Calculated properties

## Hf3Ti5C2N4 (space group P1)
BEEF-vdW results
remark: doubtful: it includes the strain energy of another functional's geometry
enthalpy of mixing ΔH_mix from the P1 end members Hf4CN2 and Ti4CN2: 20.45 meV atom⁻¹

## LaZnAl (space group P4/nmm), In substituting for Al, 1 in 8
r2SCAN results
energy of substitution: 0.07 eV